Calculated properties

PET-MAD-S 1.6 (machine-learned potential) gives Sn₄C₃Ge (space group Amm2) a VRH shear modulus G of 45.64 GPa and a Young's modulus E in the Hill approximation of 117.9 GPa.